Simulation summary

crystal  space group  case  theory  remark  result
monoclinic CoAlSi  #11  at 6 gigapascals  LAK  -  density of states within about 0.2 eV of the Fermi level 0.438 states/eV per atom
ZrCo2P2  P-3m1  at 3 GPa  DFT (LDA)  -  density of states within about 0.2 eV of the Fermi level 0.801 states/eV per atom
TaZn2Sb  I-4m2  -  M06-SX  -  density of states within about 0.2 eV of the Fermi level 0.103 states/eV per atom
Ga5N4As  Imm2  on the lattice of Al5N4As  DFT (PBEsol)  -  density of states within about 0.2 eV of the Fermi level 0.073 states/eV per atom
ZrNbGe2Sb2  P4mm  -  DFT (r2SCAN)  -  density of states within about 0.2 eV of the Fermi level 0.269 states/eV per atom; Drude plasma energy (mean over directions) 3.150 eV; Drude plasma energy (in the basal plane) 3.676 eV; Drude plasma energy (along c) 1.655 eV; resistivity times mean free path, ρλ (mean over directions) 26.50 10⁻¹⁶ Ω m²; resistivity times mean free path, ρλ (in the basal plane) 19.75 10⁻¹⁶ Ω m²
tetragonal HfPt2Si2  #139  -  SCAN  -  density of states within about 0.2 eV of the Fermi level 0.589 states/eV per atom
trigonal Ag2Al7  #162  -  HISS  doubtful  density of states within about 0.2 eV of the Fermi level 0.245 states/eV per atom
tetragonal Lu4Au3Li  #123  -  DFT (PBEsol)  -  density of states within about 0.2 eV of the Fermi level 0.525 states/eV per atom; shear modulus (Hill average) 39.09 GPa; Young's modulus (Hill average) 99.57 GPa; elastic constant C11 131.7 GPa; elastic constant C12 55.69 GPa; elastic constant C13 47.32 GPa
Sc2PtO2  I4/mmm  -  WC  doubtful  density of states within about 0.2 eV of the Fermi level 0.035 states/eV per atom
cubic TaRhRuCu  #216  -  WC  -  density of states within about 0.2 eV of the Fermi level 1.083 states/eV per atom; mean Fermi velocity 2.697 10⁵ m/s
hexagonal BaSi2  #191  -  hybrid DFT (HSE06)  -  density of states within about 0.2 eV of the Fermi level 0.500 states/eV per atom; mean Fermi velocity 6.933 10⁵ m/s
trigonal Rh2In2Sn  #164  under biaxial strain of +1.5% in the (0001) plane  mBEEF  -  density of states within about 0.2 eV of the Fermi level 0.435 states/eV per atom; energy relative to the unstrained cell 8.075 meV/atom; mean in-plane stress, positive in tension 3.950 GPa